Calculated properties

Within r2SCAN with HSE06 band edges, N incorporated on the O sublattice in Na3OCl (Pm-3m) (growth conditions most conducive to defect formation) is found to have a formation energy (EF = Eg/2) of 2.35 eV.

Interstitial H in AgMgVO4 (Pnma) (in equilibrium with the phases into which the crystal would decompose) was studied in r2SCAN with HSE06 band edges, where its formation energy (EF = Eg/2) equals 1.44 eV.

Within r2SCAN with HSE06 band edges, La on Sr's site in tetragonal SrTiO3 (I4/mcm) (in the growth that favours it most) (remark: further charges may be stable; By its imaginary polar vibration the perfect crystal would distort at 0 K, and these numbers are for the undistorted form) is found to have a formation energy (EF = Eg/2) of -1.56 eV.

Within r2SCAN+rVV10 with HSE06 band edges, O incorporated on the Sb sublattice in AlCdSbTe (R3m) (growth conditions most conducive to defect formation) is found to have a formation energy (EF = Eg/2) of 3.17 eV.

Zn incorporated on the Li sublattice in Li2O (Fm-3m) (growth conditions most conducive to defect formation) was studied in r2SCAN with HSE06 band edges, where its formation energy (EF = Eg/2) equals 1.13 eV.

Within r2SCAN with HSE06 band edges, Sr on Ag's site in Ag2VO2(AsO4) (P-1) (site 2i at 0.31 0.6 0.65, in the growth that favours it most) (remark: further charges may be stable) is found to have a formation energy (EF = Eg/2) of 0.90 eV.

Co incorporated on the Te sublattice in BaTeS3 (Pnma) (growth conditions most conducive to defect formation) was studied in r2SCAN+rVV10 with HSE06 band edges, where its formation energy (EF = Eg/2) equals 1.67 eV.

H in an interstitial position in GeSb4S7 (P2_1/m) (growth conditions most conducive to defect formation) was studied in r2SCAN+rVV10 with HSE06 band edges, where its formation energy (EF = Eg/2) equals 1.03 eV.

Within r2SCAN with HSE06 band edges, Cl incorporated on the O sublattice in BiLuO3 (Pnma) (8d site (0.18, 0.56, 0.67), growth conditions most favorable to the defect) (remark: further charges may be stable) is found to have a formation energy (EF = Eg/2) of 2.71 eV.

Within r2SCAN with HSE06 band edges, F on O's site in BaBPO5 (P3221) (site 6c at 0.14 0.57 0.7, in the growth that favours it most) (remark: further charges may be stable) is found to have a formation energy (EF = Eg/2) of 1.42 eV.

H in an interstitial position in paracostibite CoSbS (growth conditions most conducive to defect formation) was studied in r2SCAN with HSE06 band edges, where its formation energy (EF = Eg/2) equals 1.52 eV.

Within r2SCAN with HSE06 band edges, a vacancy on the Si sublattice in Ga2MgSiAs4 (I-42m) (growth conditions most conducive to defect formation) (remark: further charges may be stable) is found to have a formation energy (EF = Eg/2) of 2.42 eV.